Task: estimate the LDA result for AlMn3 [#123] (remark: doubtful: it includes the strain energy of another functional's geometry).
Answer: ΔEf -0.1 eV/atom

Task: estimate the PBEsol result for Cu3PS2Te2 [#7].
Answer: ΔEf -0.1 eV/atom

Q: What does PET-OMat-S (machine-learned potential) give for Al3In4NSb6 [#160]?
A: The ΔEf is 0.0 eV/atom.

Q: What does r2SCAN give for MgPt2Sc3 [#123]?
A: The ΔEf is -0.9 eV/atom.

Q: What does vdW-DF2 give for C12H4I4O2S4 [#2]?
A: The ΔEf is -0.1 eV/atom.

Task: estimate the PBEsol result for Cd2Mg3Te6Zn [#115].
Answer: ΔEf -0.6 eV/atom

Q: What does rVV10 give for LaLi2SSbTe3 [#6]?
A: The ΔEf is -1.0 eV/atom.

Task: estimate the r2SCAN result for N5Ti3VW [#160].
Answer: ΔEf -1.4 eV/atom

Q: What does SevenNet-l3i5+D3(BJ) (machine-learned potential) give for C2I6La6Si [#12]?
A: The ΔEf is -1.2 eV/atom.

Q: What does PET-OMat-S (machine-learned potential) give for SSb4Sc5 [#139]?
A: The ΔEf is -1.1 eV/atom.

Q: What does SCAN give for B2In [#191]?
A: The ΔEf is 0.5 eV/atom.

Q: What does rev-vdW-DF2 give for C2PbSi [#25]?
A: The ΔEf is 0.8 eV/atom.

Q: What does LAK give for Nb2VN3 [I4/mmm] (remark: doubtful: it includes the strain energy of another functional's geometry)?
A: The ΔEf is -1.1 eV/atom.

Q: What does LDA give for Cs2H5In [#123]?
A: The ΔEf is -0.2 eV/atom.

Q: What does HSE06 give for FeSeTe [#10] (remark: doubtful: it includes the strain energy of another functional's geometry)?
A: The ΔEf is 0.0 eV/atom.

Q: What does SCAN+rVV10 give for AlCu10Pt [#189]?
A: The ΔEf is -0.1 eV/atom.

Q: What does LDA give for SrAuGe3 [I4mm]?
A: The ΔEf is -0.5 eV/atom.

Q: What does r²SCAN+rVV10 give for Co2NbRu2Ti [#44] (remark: doubtful: it includes the strain energy of another functional's geometry)?
A: The ΔEf is -0.1 eV/atom.

Q: What does PBEsol give for OScSn [#129]?
A: The ΔEf is -2.1 eV/atom.

Task: estimate the SevenNet-l3i5 (machine-learned potential) result for Ag4Hg [#71].
Answer: ΔEf 0.0 eV/atom

Task: estimate the PET-OMat-S (machine-learned potential) result for SbVZr2 [#123].
Answer: ΔEf -0.3 eV/atom

Task: estimate the r²SCAN+SOC result for CdK2SiTe4 [#121] (I-42m ordering, 33% unlike pairs) (remark: doubtful: it includes the strain energy of another functional's geometry).
Answer: ΔEf -0.7 eV/atom

Q: What does SevenNet-l3i5 (machine-learned potential) give for Hf2OPd [#63]?
A: The ΔEf is -1.3 eV/atom.

Task: estimate the PBEsol result for Mn4Pt3 [#146] (remark: not the ground state).
Answer: ΔEf 0.0 eV/atom

Q: What does PBEsol give for CoMoSi4 [#166]?
A: The ΔEf is -0.3 eV/atom.

Task: estimate the HSE06 result for HfPb4S12Zr3 [#6].
Answer: ΔEf -1.3 eV/atom

Q: What does PBEsol give for Bi4MgSe8Zn [#160]?
A: The ΔEf is -0.4 eV/atom.

Task: estimate the PBEsol result for LuBiO4 [P21/c].
Answer: ΔEf -2.0 eV/atom

Q: What does vdW-DF-C09 give for GaSbSeTe2 [#160]?
A: The ΔEf is -0.2 eV/atom.

Task: estimate the LDA result for O5PV [#129] (input structure in space group P4/nmm) (remark: doubtful: it includes the strain energy of another functional's geometry).
Answer: ΔEf -2.6 eV/atom
When O5PV (phase not stated) is measured, the formation enthalpy is -1658.5 kJ/mol, or -2.4556 eV/atom (298 K).

Task: estimate the WC result for Co2Cu2Ni3 [#12] (remark: doubtful: it includes the strain energy of another functional's geometry).
Answer: ΔEf 0.1 eV/atom

Q: What does PBEsol give for Ag3AlGa2S5Se [#1]?
A: The ΔEf is -0.6 eV/atom.